r2SCAN on HSE06 geometries run on GaN, substitutional manganese on the gallium site neighboring substitutional beryllium on the gallium site, charge -1, spin 2, about Cs symmetry, nucleus: Ga with 4 N at 1.93 to 1.97 Å, 3.13 Å from the atom with the most spin, mean of 2 alike finished: quadrupole coupling eQVzz/h of ⁶⁹Ga = -9.47 MHz, net spin on the atom (in its Voronoi cell) = 0.014 electrons
binary-encounter-Bethe (BEB) theory on G0W0 levels//ωB97X-D3(BJ) run on gaseous Al(SiCl3)Cl2, name: dichloro(trichlorosilyl)aluminium (remark: not checked against measurements) finished: electron energy at the peak of the ionization cross section = 67 eV